Computed values

At the r2SCAN level, Ag1 P1 Sr1 (space group P63/mmc) (300 K) shows a median free path (heat carriers) of 14 nm, a median speed (heat carriers) of 1.8 km/s and a median lifetime (heat carriers) of 9.1 ps. According to r²SCAN+rVV10, Ga1 S3 Te1 (space group P21/c) (300 K) has a median free path (heat carriers) of 11 nm, a median speed (heat carriers) of 1.5 km/s and a median lifetime (heat carriers) of 7.1 ps. At the r2SCAN level, Cd2 O3 Zn1 (space group Imm2) (300 K) shows a median free path (heat carriers) of 37 nm, a median speed (heat carriers) of 2.2 km/s and a median lifetime (heat carriers) of 16 ps. At the r²SCAN+U level, Mn3TiO8 (space group P63mc) (at 300 K) shows a median free path (heat carriers) of 120 nm, a median speed (heat carriers) of 4.0 km/s and a median lifetime (heat carriers) of 25 ps. According to r2SCAN, N7 Na1 P4 (space group C2/c) (300 K) has a median free path (heat carriers) of 90 nm, a median speed (heat carriers) of 4.6 km/s and a median lifetime (heat carriers) of 17 ps. According to r2SCAN, Ba1 Ge1 O4 Pb1 (space group P212121) (600 K) has a median free path (heat carriers) of 13 nm, a median speed (heat carriers) of 1.7 km/s and a median lifetime (heat carriers) of 6.5 ps. At the r²SCAN+U level, Bi1 Ni1 O6 Ta1 (space group P42nm) (600 K) shows a median free path (heat carriers) of 16 nm, a median speed (heat carriers) of 2.7 km/s and a median lifetime (heat carriers) of 5.1 ps. At the r2SCAN level, O6 Rh1 Ru1 Sr1 (space group P312) (600 K) shows a median free path (heat carriers) of 6.3 nm, a median speed (heat carriers) of 2.6 km/s and a median lifetime (heat carriers) of 2.9 ps. At the r2SCAN level, Be1 O4 Zn3 (space group Pmn21) (300 K) shows a median free path (heat carriers) of 130 nm, a median speed (heat carriers) of 3.1 km/s and a median lifetime (heat carriers) of 35 ps. According to r²SCAN+rVV10, ordered Hg0.5Cd0.5S (space group I-42d) (300 K) has a median free path (heat carriers) of 5.2 nm, a median speed (heat carriers) of 1.3 km/s and a median lifetime (heat carriers) of 3.4 ps. According to r²SCAN+rVV10, InSbSe (space group Pm) (at 300 K) has a median free path (heat carriers) of 36 nm, a median speed (heat carriers) of 1.3 km/s and a median lifetime (heat carriers) of 28 ps. At the r2SCAN level, Ca1 La2 O6 Pd1 (space group P21/c) (600 K) shows a median free path (heat carriers) of 18 nm, a median speed (heat carriers) of 2.9 km/s and a median lifetime (heat carriers) of 4.1 ps. According to r2SCAN, Sr3Mg2Cu2As4 (space group P-3m1) (at 600 K) has a median free path (heat carriers) of 10 nm, a median speed (heat carriers) of 2.5 km/s and a median lifetime (heat carriers) of 3.9 ps. At the r2SCAN level, Cu2 Ge1 Mn1 S2 Te2 (space group C2) (300 K) shows a median free path (heat carriers) of 110 nm, a median speed (heat carriers) of 2.1 km/s and a median lifetime (heat carriers) of 42 ps. According to r2SCAN, ordered Cd0.2Zn0.8O (space group I-4m2) (300 K) has a median free path (heat carriers) of 32 nm, a median speed (heat carriers) of 2.2 km/s and a median lifetime (heat carriers) of 15 ps. At the r²SCAN+U level, In1 Mg1 O4 V1 (space group P4122) (600 K) shows a median free path (heat carriers) of 49 nm, a median speed (heat carriers) of 3.5 km/s and a median lifetime (heat carriers) of 12 ps. At the r2SCAN level, S6 Sc1 Y3 (space group R-3) (300 K) shows a median free path (heat carriers) of 96 nm, a median speed (heat carriers) of 2.7 km/s and a median lifetime (heat carriers) of 28 ps. At the r2SCAN level, RbIn(SeO4)2 (space group R-3) (at 300 K) shows a median free path (heat carriers) of 6.2 nm, a median speed (heat carriers) of 1.9 km/s and a median lifetime (heat carriers) of 3.1 ps. At the r2SCAN level, Cu2CdGeSe2S2 (space group C2) (at 300 K) shows a median free path (heat carriers) of 140 nm, a median speed (heat carriers) of 2.3 km/s and a median lifetime (heat carriers) of 53 ps. At the r2SCAN level, Cl3 O7 Pr3 Si2 (space group P21) (600 K) shows a median free path (heat carriers) of 8.7 nm, a median speed (heat carriers) of 2.8 km/s and a median lifetime (heat carriers) of 3.3 ps. According to r2SCAN, Co2Si-type dinickel germanide (300 K) has a median free path (heat carriers) of 5.3 nm, a median speed (heat carriers) of 2.1 km/s and a median lifetime (heat carriers) of 2.3 ps. According to r2SCAN, Mg2 O4 Pd1 (space group Imma) (600 K) has a median free path (heat carriers) of 52 nm, a median speed (heat carriers) of 3.9 km/s and a median lifetime (heat carriers) of 12 ps. At the r2SCAN level, RuS2 (ruthenium disulfide) (space group Pnnm) (600 K) shows a median free path (heat carriers) of 36 nm, a median speed (heat carriers) of 4.0 km/s and a median lifetime (heat carriers) of 8.5 ps. At the r2SCAN level, Y2S3 (yttrium sulfide) (space group Pnma) (300 K) shows a median free path (heat carriers) of 21 nm, a median speed (heat carriers) of 2.8 km/s and a median lifetime (heat carriers) of 6.6 ps.